Calculated properties

aluminum nitride, Cl incorporated on the N sublattice, neutral, Cl relaxed off-center, defect concentration 1 × 10²⁰ cm⁻³
functional: r²SCAN + T-matrix and Boltzmann transport
remark: this method missed its lab check; the change in the bonds probably reaches beyond the atoms calculated
lattice thermal conductivity perpendicular to the c axis at 300 K: 92.5 W m⁻¹ K⁻¹
lattice thermal conductivity along the c axis at 300 K: 104 W m⁻¹ K⁻¹

ZnInGaO4 (space group R3m), Al on Ga's site, ordered model, neutral, averaged over directions
functional: PBEsol (partly with r²SCAN force constants) + T-matrix and Boltzmann transport
remark: the same calculation in r2SCAN missed its lab check; the real, disordered material conducts heat much less well
lattice heat conductivity for 1 × 10¹⁷ defects per cubic centimetre at 300 K: 23.2 W m⁻¹ K⁻¹
300 K lattice thermal conductivity at a defect density of 1E18 cm-3: 23.2 W m⁻¹ K⁻¹
κL at 300 K with 1 × 10¹⁹ defects/cm³: 23.1 W m⁻¹ K⁻¹
κ_latt(300 K) at a defect concentration of 1×10²⁰ cm⁻³: 22.6 W m⁻¹ K⁻¹
phonon heat conductivity for 1 × 10²¹ defects per cubic centimeter at 300 K: 19.3 W m⁻¹ K⁻¹

3C-silicon carbide, Mg incorporated on the C sublattice, q = +4, Mg displaced from the lattice site on relaxation, similar to a vacancy–interstitial complex, without phonon–carrier scattering
functional: PBEsol (partly with r²SCAN force constants) + T-matrix and Boltzmann transport
remark: the same calculation in r2SCAN missed its lab check on dopants that give free carriers; the defect's scattering is probably a little low; may not be converged in the phonon mesh; from a small supercell, whose images affect the defect strongly
lattice heat conductivity for 1 × 10¹⁷ defects per cubic centimetre at 300 K: 478 W m⁻¹ K⁻¹
300 K lattice thermal conductivity at a defect density of 1E18 cm-3: 448 W m⁻¹ K⁻¹
κL at 300 K with 1 × 10¹⁹ defects/cm³: 337 W m⁻¹ K⁻¹
κ_latt(300 K) at a defect concentration of 1×10²⁰ cm⁻³: 164 W m⁻¹ K⁻¹

β-gallium(III) oxide, B incorporated on the Ga sublattice, Ga(tet) site, q = 0, off-center B, isotropic average
functional: HSE06 (partly with r²SCAN force constants) + T-matrix and Boltzmann transport
remark: the same calculation in r2SCAN missed its lab check
lattice heat conductivity for 1 × 10¹⁷ defects per cubic centimetre at 300 K: 16.2 W m⁻¹ K⁻¹
300 K lattice thermal conductivity at a defect density of 1E18 cm-3: 16.2 W m⁻¹ K⁻¹
κL at 300 K with 1 × 10¹⁹ defects/cm³: 16.0 W m⁻¹ K⁻¹
κ_latt(300 K) at a defect concentration of 1×10²⁰ cm⁻³: 14.1 W m⁻¹ K⁻¹
phonon heat conductivity for 1 × 10²¹ defects per cubic centimeter at 300 K: 8.54 W m⁻¹ K⁻¹

α-aluminum oxide (space group R3̄c), C incorporated on the O sublattice, q = -2, without phonon-carrier scattering, orientational average
functional: r²SCAN + T-matrix and Boltzmann transport
remark: this method missed its lab check on dopants that give free carriers; the defect's scattering is probably a little low; the change in the bonds probably reaches beyond the atoms calculated
lattice heat conductivity for 1 × 10¹⁷ defects per cubic centimetre at 300 K: 39.5 W m⁻¹ K⁻¹
300 K lattice thermal conductivity at a defect density of 1E18 cm-3: 39.4 W m⁻¹ K⁻¹
κL at 300 K with 1 × 10¹⁹ defects/cm³: 38.8 W m⁻¹ K⁻¹
κ_latt(300 K) at a defect concentration of 1×10²⁰ cm⁻³: 34.0 W m⁻¹ K⁻¹
phonon heat conductivity for 1 × 10²¹ defects per cubic centimeter at 300 K: 21.5 W m⁻¹ K⁻¹

β-silicon nitride (space group P6₃/m), Zn incorporated on the Si sublattice, q = -2, without phonon-carrier scattering, orientational average
functional: PBEsol (partly with r²SCAN force constants) + T-matrix and Boltzmann transport
remark: the same calculation in r2SCAN missed its lab check on dopants that give free carriers; the defect's scattering is probably a little low; may not be converged in the phonon mesh; this method makes the pure crystal's conductivity far too high
lattice heat conductivity for 1 × 10¹⁷ defects per cubic centimetre at 300 K: 162 W m⁻¹ K⁻¹
300 K lattice thermal conductivity at a defect density of 1E18 cm-3: 158 W m⁻¹ K⁻¹
κL at 300 K with 1 × 10¹⁹ defects/cm³: 128 W m⁻¹ K⁻¹
κ_latt(300 K) at a defect concentration of 1×10²⁰ cm⁻³: 64.6 W m⁻¹ K⁻¹

diamond (carbon), substitutional H dopant, q = -1, spin moment 2 μB, H relaxed off-site, defect density 1e20 cm⁻³, without phonon-carrier scattering
functional: r²SCAN + T-matrix and Boltzmann transport
remark: this method missed its lab check on dopants that give free carriers; leaves out scattering by the defect's spin or reorientation
κ_lat at 300 K with the defects modeled as pure mass disorder: 1660 W m⁻¹ K⁻¹
κ_lat at 300 K with the defect modeled as a pure force-constant perturbation: 694 W m⁻¹ K⁻¹